Formula; Space group; Theory; Electronic density of states near the Fermi level (within about 0.4 eV) [states/eV per atom]; Spin polarization around the Fermi energy [%]; Largest atomic spin magnetic moment [μ_B]
MnNi5P; P4/mmm; DFT (PBEsol); 0.613; 38.13; 3.325